Computed values

With rev-vdW-DF2, we obtain for InAsSe3 in Cmc21 a density of 5.69 g/cm³ and an energy above competing phases of -6 meV/atom.

With DFT-r2SCAN, we obtain for KNiTiS3 in P2_1/m a density of 3.28 g/cm³, an energy above competing phases of -14 meV/atom and a cohesive energy of 4.48 eV/atom.